Simulation summary

[PBEsol ΔSCF on r2SCAN+rVV10 geometries] adsorbate-free Mo (110) facet, Cl atom (bonded to 3 Mo of the surface) of the adsorbed product of the step TaCl5 → TaCl4* + Cl*, adsorbate coverage of 0.89 per nm² (remark: not checked against measurements; the product may have lower forms): Cl 2p3/2 BE shift (adsorbate-free surface's work function added, ref. average of the inequivalent Ta-bonded Cl atoms in TaCl5 gas) = -1.85 eV
[PBE0-D3(BJ)//ωB97X-D3(BJ)] gas-phase dissociative ionization e⁻ + GaMe(OMe)2 → Ga(OMe)2 + CH3⁺ + 2 e⁻ (remark: not checked against measurements): thermochemical threshold at 0 K = 13.12 eV
[PBEsol ΔSCF on r2SCAN geometries] bixbyite indium(III) oxide, O_i-O_i associate, charge -2, atom: O with 1 O at 1.50 Å and 2 In at 2.09 to 2.14 Å, part of the defect (remark: such values missed their lab check): O 1s BE shift vs. pristine crystal = 0.89 eV
[GGA-PBEsol] polar orthorhombic HfO2 (space group 29) with cation-site Dy at 12.5% and compensating O vacancies on 3.12% of the O sublattice, σ = 0, Hf28Dy4O62 SQS (one configuration), homogeneous P reversal through P4_2/nmc (remark: not checked against measurements): transition-state energy for polarization switching, relative to the initial polar state = 38.0 meV per formula unit, ΔE between final and initial polarization states, E_final − E_initial, with dopants kept on their original sites = 34.1 meV per formula unit, spontaneous polarization Ps (half the switched charge along c) = 37.9 μC/cm2
[B2GP-PLYP-D3(BJ)//ωB97X-D3(BJ)] gaseous Co(SiH3)⁻, quartet, anion of: (silyl)cobalt (remark: the doublet is spin-contaminated, so the true gap may differ much; a ground state's spin is unsure; an electronic state is unsure): electronic energy difference E(doublet) − E(quartet) = -0.55 eV
[r2SCAN+rVV10] OH-terminated m-HfO2(-111) (terminal OH: 2.3 nm⁻², bridging OH: 2.3 nm⁻²), O atom (in C6H15O3Si; bonded to C and Si) of the adsorbed product of the step O-H* + Si(OEt)4 → O-Si(OEt)3* + EtOH, adsorbate coverage of 0.76 per nm² (remark: the product may have lower forms): O–C bond length = 1.42 angstrom, O–Si bond length = 1.67 angstrom, height along the surface normal, measured from the adsorbate-free slab's topmost heavy atom = 2.1 angstrom
[RPBE] interstitial C at the Σ7 (321)[-111] symmetric tilt grain boundary in CsCl-type NiAl, one solute atom per 0.92 nm² (remark: not checked against measurements): interstitial segregation energy from bulk NiAl at the lowest-energy segregation site (negative if exothermic) = -1.46 eV
[GGA-PBEsol] BaCuBi (space group P6_3/mmc), r2SCAN-optimized geometry (remark: without dispersion, so weakly bound layers or chains may lie too far apart; its Fermi surface is small, so slight doping could change this greatly; it has a gap, or nearly one, in some functional, so may be no metal): average carrier speed at the Fermi level = 3.35 ×10⁵ m/s
[GGA-PBEsol] cobalt monosilicide (space group P2_13), randomly distributed substitutional Ge on Si sites, defect-to-lattice-site ratio 12.0:100, corresponding to 24% of the silicon positions: root-mean-square displacement of atoms from their ideal lattice positions = 0.04 angstrom, largest principal strain against the perfect crystal at equal volume (in any cell, uncertain by up to 2 points) = 0.1 %
[ωB97M-V//ωB97X-D3(BJ)] gaseous MoCpH, name: (cyclopentadienyl)hydridomolybdenum (remark: a ground state's spin is unsure): molybdenum 4d content of the orbital vacated by vertical electron removal = 82 %, carbon 2p content of the orbital vacated by vertical electron removal = 16 %, root-mean-square orbital radius r_rms of the electron removed by vertical ionization = 1.5 angstrom
[r2SCAN on r2SCAN+rVV10 geometries] gaseous trimethylindium (InMe3), In atom (bonded to 3 C), free molecule: ground-state QTAIM charge of In = 1.19 e, In Bader charge (core-hole state, incl. hole charge) = 1.56 e
[r²SCAN] amorphous In-Ga mixed oxide with a molar In-to-Ga ratio of 3:1, Ga atom (bonded to 5 O; 2.69 Å from the defect) at an O vacancy holding one H (charge -1; as H on metal; the missing O was bonded to 3 In and 1 Ga; nearest metals Ga at 1.3 Å, In at 1.7 Å, In at 2.6 Å, In at 2.6 Å and In at 3.7 Å) (remark: such values missed their lab check; a learned potential made the glass; metals trap two of the electrons, and in HSE06 such forms are almost never as stable as charge +1; the sign means little, as η is near 1): ⁷¹Ga C_Q = 15.6 MHz, EFG asymmetry parameter η = 0.92
[optB88-vdW//rev-vdW-DF2] Al(CH3CH(CH3)O)(CH3)2 adsorbed on Al-terminated γ-TiAl(110) (remark: the same calculation in rev-vdW-DF2 missed its lab check): binding energy to the surface (negative if bound) = -1.95 eV, formation energy w.r.t. Al(s) + CH4(g) + H2O(g) + H2(g) = 0.40 eV
[r2SCAN ΔSCF on r2SCAN+rVV10 geometries] clean (0001)-oriented α-Al2O3 surface, N atom (bonded to 3 H, and to Al of the surface) of intact adsorbed NH3, adsorbate coverage of 0.73 per nm²: N 1s XPS binding energy referred to the vacuum level of the surface before adsorption and calibrated to a single measured peak = 407.36 eV
[r2SCAN+rVV10] BuNH2 adsorbed on amorphous SiO2 with 4.1 Si-CH3 per nm², molecular adsorption, coverage 0.69 nm⁻² (remark: not checked against measurements; one small patch, and a learned potential made the glass): ΔE_ads (negative means binding) = -0.61 eV
[r2SCAN+rVV10] otherwise H-covered Si(001)-2×1 with unrebonded SB steps, reaction Si2H6(g) → SiH3* + SiH3* (dissociative adsorption) at two neighbouring atoms of a step's edge (bare Si and bare Si), 4.73 nm² cell (remark: not checked against measurements): binding energy before reaction (negative if bound) = -0.38 eV, reaction energy with the separated reactants as the zero of energy, to the product = -2.42 eV
[ωB97X-D3(BJ)] gaseous InHMe2⁺, doublet, cation of: hydridodimethylindium: centre-to-ligand In–H distance = 1.671 angstrom, length of the shortest bond between central In and ligand C = 2.088 angstrom, longest In(center)–C(ligand) distance = 2.581 angstrom, θ_C-In-C = 98 degrees, smallest C–In–H valence angle = 96 degrees, largest angle subtended at In by C and H = 167 degrees
[r2SCAN + spin-orbit coupling + Boltzmann transport with a constant relaxation time] ScPtP (space group Pnma), crystal structure from r2SCAN, cell edges b, a, c in order of increasing length (remark: the same calculation in r2SCAN missed its lab check on Hall coefficients for a constant mean free path; its Fermi surface is small, so slight doping could change this greatly): ordinary RH at 295 K (H ∥ a, low-field limit, negative if electron-like) = 65.4 ×10⁻¹⁰ m³/C, low-field ordinary Hall constant at 295 K for a field applied along the b direction (positive if hole-like) = 34.9 ×10⁻¹⁰ m³/C, low-field ordinary RH (295 K, H ∥ c) = -54.5 ×10⁻¹⁰ m³/C, direction-averaged ordinary low-field Hall coefficient RH at 295 K (negative for electrons) = 15.3 ×10⁻¹⁰ m³/C
[r²SCAN] amorphous In-Ga oxide (In:Ga = 2:1), O atom (bonded to 4 In; 2.58 Å from the defect) at interstitial H (charge -1; as a hydroxyl; nearest metals In at 2.4 Å, In at 2.5 Å, In at 2.6 Å, Ga at 2.8 Å and In at 3.1 Å) (remark: not checked against measurements; a learned potential made the glass; the structure isn't a minimum in HSE06; it may ionize in a larger cell; metals trap two of the electrons, and in HSE06 such forms are almost never as stable as charge +1; without the cell's charged background, about 0.2 eV higher per unit of positive charge; with the core hole its sign may differ): initial-state oxygen 1s core-electron binding energy minus its mean value in the film without defects = -0.24 eV, O 1s binding energy shift without final-state effects, relative to the same atom in the absence of the defect = -0.03 eV
[r²SCAN] ZnO (P63mc) with Sn on 6.25% of the Zn sites (2.6×10²¹ cm⁻³), periodic array of neutral dopants, at the undoped r2SCAN lattice, no spin-orbit coupling (remark: not checked against measurements; one dopant per cell can't show mixed charge states): number of mobile carriers per dopant in the bands of the host = 0.00
[LDA] polar orthorhombic Hf0.5Zr0.5O2 (space group 29) with cation-site Cd at 3.12% and compensating O vacancies on 1.56% of the O sublattice, no applied stress, one quasirandom Zr16Hf15CdO63 supercell, single-domain homogeneous reversal, Pbcm-mediated, O crossing from one side of the cation planes to the other (remark: not checked against measurements): transition-state energy for polarization switching, relative to the initial polar state = 148.5 meV per formula unit, ΔE between final and initial polarization states, E_final − E_initial, with dopants kept on their original sites = 0.6 meV per formula unit, spontaneous polarization Ps (half the switched charge along c) = 65.2 μC/cm2
[B2GP-PLYP-D3(BJ)//ωB97X-D3(BJ)] gas-phase dissociation HfCl(OMe) → HfCl + OCH3 (remark: not checked against measurements; the spin-orbit correction may lower a closed shell slightly too much; spin-contaminated): ΔE_diss(0 K) = 5.51 eV
[optB88-vdW//rev-vdW-DF2] CH3C adlayer on the Si-terminated IrSi(011) surface (axes b < a < c), A = 1.57 nm² (remark: not checked against measurements; the surface itself rearranges; at best metastable in rev-vdW-DF2): E_form per adsorbate (mean, 10.2 nm⁻², reference states CH4(g), H2(g)) = 2.82 eV
[HSE] an adatom of H on the Se face on free-standing monolayer MoSSe (Janus 2H) (remark: the same atoms are lower as another defect; such values missed their lab check): ε(1+/0) − Ev = 0.87 eV, Ec − ε(1+/0) = 1.24 eV, ε(+1/0) − E_vac = -5.20 eV, ε(0/1-) − Ev = 1.81 eV, Ec − ε(0/1-) = 0.30 eV, ε(0/-1) − E_vac = -4.26 eV